At the MACE-MPA-0+D3(BJ) (machine-learned potential) level, a substitutional Si impurity at the P site (Si_P) (site 1 of 5) in ordered In₀.₃₇₅Ga₀.₆₂₅P [No. 38] (1 in 16) shows a substitution energy of 1.16 eV.
At the GGA-PBEsol level, Rh substituting for Ga in zinc-blende GaN [F-43m] (1 in 16) shows a substitution energy of 4.85 eV.
At the GGA-PBEsol level, a substitutional Sn impurity at the Bi site (Sn_Bi) (9-fold site) in Ba₇Bi₃O₂ (barium bismuth oxide) [No. 139] (1 in 6) shows a substitution energy of 0.48 eV.
At the DFT-LDA level, a substitutional Sb impurity at the Pb site (Sb_Pb) (6-fold site) in Pd₃Pb₂Se₂ (palladium lead selenide) [No. 166] (1 in 8) (remark: doubtful: it includes the strain energy of another functional's geometry) shows a substitution energy of 0.39 eV.
At the GGA-PBEsol level, Cu substituting for Nb in Nb3Te4 [P63/m] (1 in 12) shows a substitution energy of 1.40 eV.
According to GGA-PBEsol, a substitutional Cl impurity at the I site (Cl_I) (site 3 of 3) in Ba₄PI₅ [No. 2] (1 in 15) has a substitution energy of -0.90 eV.
At the GGA-PBEsol level, Ga substituting for Si in Cs2SiH6 [Fm-3m] (1 in 8) shows a substitution energy of 2.56 eV.
According to HSE, a substitutional Cd impurity at the Sb site (Cd_Sb) (4-fold site) in La₂Pd₄AuSb₃ (lanthanum palladium gold antimonide) [No. 21] (1 in 9) has a substitution energy of 1.10 eV.
At the r²SCAN level, Rh substituting for Ir (site 1 of 3) in MgSc6Ir5 [C2/m] (1 in 10) shows a substitution energy of 0.26 eV.
According to r²SCAN, a substitutional Nb impurity at the Ta site (Nb_Ta) in TaVO₅ (tantalum vanadium oxide) [No. 62] (1 in 4) has a substitution energy of 0.68 eV.
At the N12 level, a substitutional Pb impurity at the Ga site (Pb_Ga) (site 2 of 3) in intermetallic Mg₂NiGa₈ [No. 65] (1 in 24) (remark: doubtful: it includes the strain energy of another functional's geometry) shows a substitution energy of 0.96 eV.
At the r2SCAN+SOC level, a substitutional Lu impurity at the Sc site (Lu_Sc) in intermetallic Sc₃RuAl₃Sn₂ [No. 189] (1 in 9) (remark: doubtful: it includes the strain energy of another functional's geometry) shows a substitution energy of -0.01 eV.
According to rev-vdW-DF2, Ga substituting for Ge (site 1 of 3) in Sr4SiGe3 [Pmm2] (1 in 12) (remark: doubtful: it includes the strain energy of another functional's geometry) has a substitution energy of 0.25 eV.
At the GGA-PBEsol level, a substitutional Si impurity at the Al site (Si_Al) (next to 6 Al, 3 Cu and 3 Ti) in intermetallic Ti₂CuAl [No. 156] (1 in 8) shows a substitution energy of -0.04 eV.
At the HSE level, a substitutional W impurity at the Ge site (W_Ge) in GeS₂ (germanium(IV) sulfide) [No. 122] (1 in 10) (remark: doubtful: it includes the strain energy of another functional's geometry) shows a substitution energy of 1.08 eV.
At the MS-PBEl level, a substitutional Mn impurity at the Ru site (Mn_Ru) (site 1 of 2) in intermetallic Ru₂CoNiAl₄ [No. 123] (1 in 8) (remark: doubtful: it includes the strain energy of another functional's geometry) shows a substitution energy of 1.49 eV.